First-principles data

rev-vdW-DF2 gives *CH3NH2 → *CH3NH + *H on the Al/Ru-terminated RuAl(110) facet a N-H distance in the transition state (breaking bond) of 1.41 Å, a magnitude of the transition state's imaginary frequency (rigid slab) of 1102 cm-1, a net Bader charge on the adsorbate in the transition state of -0.36 e and a zero-point correction to the forward barrier of -0.21 eV. rev-vdW-DF2 gives NH3* → NH2* + H* on Ru(0001) precovered with 2.9 PF3/nm² (in-plane cell area 1.02 nm²) a N-H distance in the transition state (breaking bond) of 1.43 Å, a magnitude of the transition state's imaginary frequency (rigid slab) of 1200 cm-1, a net Bader charge on the adsorbate in the transition state of -0.07 e and a zero-point correction to the forward barrier of -0.18 eV.